Calculated properties

InGaPSb in P3m1 / PBEsol / average volume per atom: 26.9 Å³ per atom